With HSE06 hybrid DFT, we obtain for Ni on Al's site in YAG (Y3Al5O12) (Ia-3d) (on the 16a site with 6 O neighbours at a mean 1.92 Å) (remark: this method missed its lab check on levels) a zero phonon line (electron capture at charge 0) of 4.20 eV, a relaxation energy (electron capture at charge 0) of 1.42 eV, a mean phonon energy (electron capture at charge 0) of 78 meV, a lower bound on the Huang Rhys factor (electron capture at charge 0) of 18.2, a classical barrier to nonradiative capture (electron capture at charge 0) of 1.35 eV and an emission peak if radiative (electron capture at charge 0) of 2.77 eV.
Calculations on the reaction O-H* + HfCp(NMe2)3 → O-Hf(C5H5)(NMe2)2* + HNMe2 (HfCp(NMe2)3 = (cyclopentadienyl)tris(dimethylamido)hafnium) at a full inhibitor layer of benzenethiol (bound by PhSH + OH* → C6H5S* + H2O; 4.2 per nm²) on amorphous HfO2 film surface with an areal OH density of 6.7/nm² (1.19 nm² cell, gas at 10 Pa) with transition-state theory on optB88-vdW//r2SCAN+rVV10 (remark: not checked against measurements; a higher saddle may lie on the way; a surface atom is drawn up, over an unknown barrier; an unconfirmed saddle; one patch of a glass that a learned potential made; the separated products may be too high; with estimated vibrations) yield a log10 of the net rate per site in s⁻¹, ignoring competing reactions (150 °C) of -33.6, a log10 of the net rate per site in s⁻¹, ignoring competing reactions (250 °C) of -28.6 and a log10 of the net rate per site in s⁻¹, ignoring competing reactions (350 °C) of -25.1.